| formula | space group | method | calculated E<sub>g</sub> [eV] |
|---|---|---|---|
| CaIn3Bi2 | C2/c | HSE12 | 0.00 |
| Al2 Ca1 Rh2 | #127 | PBEsol+DMFT | 0.00 |